DFT results

At the HSE06-D3(BJ)//r2SCAN+rVV10 level, the etch step (*O)2HfF2 + HF(g) → (*O)HfF3 + *OH (HF breaking the Hf-O back bond; once the site has reacted with 1 HF; Hf in place of the reacting Si atom; the site also has a dative bond to *OH) on hydroxylated α-cristobalite SiO2(101) (4.9 OH/nm², single silanols) (A_cell = 1.63 nm²) (remark: the path runs on past a lower adduct) shows a theoretical HOMO–LUMO gap of the thin slab with the reaction products adsorbed, including surface states of 7.57 eV.